DFT results

| Compound | System | Functional | Remark | Shortest Si-H bond distance [Å] | Maximum Si–H bond length [Å] | Shortest Si–O_surf bond distance [Å] | max. Si-O bond length (adsorbate-substrate) [Å] | Height h above the top non-H atom of the adsorbate-free slab [Å] |
|---|---|---|---|---|---|---|---|---|
| hydroxylated monoclinic ZrO₂(1̄11) surface (4.5 bridging OH/nm²) | Si atom (bonded to 4 H, and to 2 O of the surface) of intact adsorbed SiH4, adsorption density 0.75 nm⁻² | r2SCAN+rVV10 | a bond of the surface opens | 1.50 | 1.70 | 1.81 | 1.82 | 0.7 |